Simulation summary

Within r2SCAN+rVV10, a free-standing (100) film of 6 cation layers cut from polar orthorhombic (Pca21) HfO2 (polar axis c, 1×2 cell, bare, doped with 1 Nb for Hf and 1 N for O per 51 Å² cell, dopants in the middle layers) (remark: not checked against measurements; the doped film is only metastable) is found to have a mean CN_eff(Nb) of 5.4, an avg. bond length (Nb) of 2.011 angstrom, a ⟨q<sub>Bader</sub>⟩ of Nb of 2.73 e, a mean cation coordination number of N of 4, an avg. bond length (N) of 2.160 angstrom and a ⟨q<sub>Bader</sub>⟩ of N of -1.55 e.